electron-impact dissociative attachment of GeFBr₂ gas forming GeFBr and Br⁻ was studied in CCSD(T)//ωB97X-D3(BJ) (remark: not checked against measurements), where its thermochemical threshold at 0 K equals -2.00 eV.
Within DFT (r2SCAN), the complex formed by C at an interstitial site and H at an interstitial site in c-Si (net spin 1 μB at charge 0 and 0 μB at charge -1) (remark: one charge would lose its carrier to a band; this method missed its lab check) is found to have a charge-state transition level (−1/0) referenced to the VBM of 0.81 eV and a charge-state transition level (−1/0) under the CBM of -0.04 eV.
a single O₂ molecule in an interstitial position in amorphous 1:1 In-Zn oxide (at a site beside a void where it rests at charge -1 as a superoxide ion, with O bonded to Zn at 1.99 Å, Zn at 2.09 Å, and O bonded to Zn at 2.32 Å, In at 2.41 Å, Fermi level at the conduction band minimum, against O2 gas) was studied in DFT (r2SCAN) (remark: a learned potential made the glass; not checked against measurements, and a related check on crystals missed; without dispersion; one site in one model), where its E^f (q = -1) equals 0.94 eV.
O randomly substituted for N in tetragonal W₂N (space group I4₁/amd, No. 141) (6.2 per 100 lattice sites, or 19% of the N sites, atoms at rest, averaged over directions) was studied in LDA + Kubo-Greenwood on PBEsol geometries (remark: not checked against measurements), where its ρ0 equals 34.6 μΩ·cm and its ρ_res/c (c = defect concentration) equals 5.5 μΩ cm per % of sites.
Within ωB97X-D3(BJ), gaseous TiOCl2⁻ (doublet, anion of: dichlorooxotitanium) is found to have a Ti–O separation of 1.636 Å, a center-to-ligand Ti-Cl separation of 2.350 Å, a θ_Cl-Ti-Cl of 121 ° and an angle between the Ti–Cl and Ti–O bonds of 119 °.
Within r2SCAN+rVV10, a t-HfO₂ (110) slab in vacuum (P42/nmc, 4 cation layers) (indexed on a 3.6 × 3.6 × 5.2 Å cell, bare, held to its symmetry) (remark: not checked against measurements; keeps its phase only while its symmetry is held) is found to have an effective coordination number (ECN) in cation layer 1 from the surface, top and bottom averaged of 5.0 and an effective coordination number (ECN) in cation layer 2 from the surface, top and bottom averaged of 6.2.
the gas-phase protolysis Si(CH3)3(N(CH3)2) + HI → SiI(CH3)2(N(CH3)2) + CH4 was studied in ωB97M-V//ωB97X-D3(BJ), where its Eckart κ(T) for the highest transition state at T = 100 °C equals 1.4, its Eckart κ(T) for the highest transition state at T = 200 °C equals 1.2, its Eckart κ(T) for the highest transition state at T = 300 °C equals 1.1 and its Eckart κ(T) for the highest transition state at T = 400 °C equals 1.1.
The bound B–vacancy pair, with the vacancy on the Cu site, in tetragonal Al₂Cu (space group I4/mcm, No. 140) (B next to 2 Cu and 8 Al, including the vacancy's formation, B taken from B2H6 with release of H2, removed Cu referred to the pure element) was studied in r2SCAN+rVV10 on rescaled r2SCAN geometries (remark: not checked against measurements), where its solution energy E_sol excluding zero-point energy equals 1.61 eV and its solution energy including r2SCAN zero-point energy equals 1.22 eV.
Within r2SCAN-D4//ωB97X-D3(BJ), the gas-phase dissociative ionization e⁻ + Mo(O)Et → MoO + C2H5⁺ + 2 e⁻ (remark: not checked against measurements) is found to have a thermochemical threshold at 0 K of 10.85 eV.
the reaction SiClN(C(CH3)(NCH(CH3)2))(CH(CH3)2)* → SiN(C(CH3)(NCH(CH3)2))(CH(CH3)2)* + Cl* on Co/Si-terminated CoSi(100) was studied in rev-vdW-DF2, where its Si-Cl separation at the saddle point for the dissociating bond equals 2.94 Å, its rigid-slab imaginary frequency at the first-order saddle point, given as a positive number equals 61 1/cm, its net adsorbate charge at the transition state from Bader analysis equals -0.30 e and its ΔE_ZPE‡ for the forward reaction equals 0.01 eV.
A Zn atom (bonded to 4 O; 3.23 Å from the defect) at interstitial H (charge -1; as H on metal; nearest metals Zn at 1.6 Å, In at 2.1 Å, Zn at 2.6 Å, Zn at 3.2 Å and Zn at 3.2 Å) in amorphous In-Zn oxide (In:Zn = 1:5) was studied in DFT (r2SCAN) (remark: not checked against measurements; a learned potential made the glass; usually not the lowest form at this charge; without the cell's charged background, about 0.2 eV higher per unit of positive charge; with the core hole its sign may differ), where its Zn 1s binding energy shift in the initial-state approximation, relative to the Zn mean in the pristine film equals 0.25 eV and its Zn 1s binding energy shift in the initial-state approximation, relative to the same atom without the defect equals -0.02 eV.
Within harmonic transition-state theory on RPBE//rev-vdW-DF2, the surface reaction Si₃H₈(ad) → SiH₃SiHSiH₃(ad) + H(ad) on the Si termination of tetragonal MoSi₂(112) in the presence of preadsorbed Si (16.9 atoms per nm²) (1.24 nm² cell) (remark: the surface itself rearranges; the layer rearranges into a lower form than its reference; the layer has a lower arrangement that the search missed; counts from the reactant's rearranged layer) is found to have a lg(k_rev/s⁻¹) at 300 °C, site-normalised, unit coverages of -3.0.